{"compound": "monolayer MoSeTe stacked on monolayer MoxW1−xTe2 (x = 0.5)", "method": "r²SCAN+rVV10 with HSE06 band edges", "CBO (MoSeTe relative to Mo0.5W0.5Te2) [eV]": 0.205}
{"compound": "monolayer MoTe2 stacked on monolayer In2Se3-oct", "method": "r²SCAN+rVV10 with HSE06 band edges", "remark": "unreliable, as it has next to no gap", "CBO (MoTe2 relative to In2Se3-oct) [eV]": 1.15}
{"compound": "monolayer ScOBr stacked on monolayer HfS2", "method": "r²SCAN+rVV10 with HSE06 band edges", "CBO (ScOBr relative to HfS2) [eV]": 1.61}
{"compound": "monolayer GaS stacked on monolayer WTeSe", "method": "r²SCAN+rVV10 with HSE06 band edges", "CBO (GaS relative to WTeSe) [eV]": 0.373}
{"compound": "LaOI on In2Se3-oct", "method": "r²SCAN+rVV10 with HSE06 band edges", "CBO (LaOI relative to In2Se3-oct) [eV]": 2.88}
{"compound": "monolayer MoSe2 stacked on monolayer HfNBr", "method": "r²SCAN+rVV10 with HSE06 band edges", "CBO (MoSe2 relative to HfNBr) [eV]": 0.205}
{"compound": "MoTe2 on GeH", "method": "r²SCAN+rVV10 with HSE06 band edges", "CBO (MoTe2 relative to GeH) [eV]": -0.554}
{"compound": "monolayer CaFI stacked on monolayer HfNI", "method": "r²SCAN+rVV10 with HSE06 band edges", "CBO (CaFI relative to HfNI) [eV]": 2.07}
{"compound": "monolayer PtSeS stacked on monolayer WSe2", "method": "r²SCAN+rVV10 with HSE06 band edges", "CBO (PtSeS relative to WSe2) [eV]": -0.970}
{"compound": "WSi2N4 on MoSi2N4", "method": "r²SCAN+rVV10 with HSE06 band edges", "CBO (WSi2N4 relative to MoSi2N4) [eV]": 0.628}
{"compound": "monolayer SnO stacked on monolayer MoxW1−xSe2 (x = 0.75)", "method": "r²SCAN+rVV10 with HSE06 band edges", "CBO (SnO relative to Mo0.75W0.25Se2) [eV]": 1.53}
{"compound": "PtSeTe on WSeS", "method": "r²SCAN+rVV10 with HSE06 band edges", "CBO (PtSeTe relative to WSeS) [eV]": 0.215}
{"compound": "monolayer WTeSe stacked on monolayer ZrSSe", "method": "r²SCAN+rVV10 with HSE06 band edges", "CBO (WTeSe relative to ZrSSe) [eV]": 0.981}